Calculated properties

Task: estimate the r²SCAN ΔSCF with a full core hole result for the H$_{2}$N-Si-CH$_{2}$-Si-CH$_{3}$ dimer structure.
Answer: 2p core-level shift (CLS) of the left silicon atom 0.66 eV and Si 2p binding energy shift of the right atom 0.68 eV

Task: estimate the r²SCAN+rVV10 result for the (001) Cd$_{2}$Ir$_{4}$B$_{3}$ surface (Pmm2).
Answer: surface energy 1.0 J m⁻²

Task: estimate the DFT-HSE06 result for α-GeTe (R3m).
Answer: calculated min. direct gap 0.96 eV

Task: estimate the DD-r²SCANH result for Al$_{6}$Ca$_{2}$O$_{11}$ (P4$_{2}$/mnm).
Answer: lowest direct band-to-band transition energy minus band gap in DD-r2SCANH 0.00 eV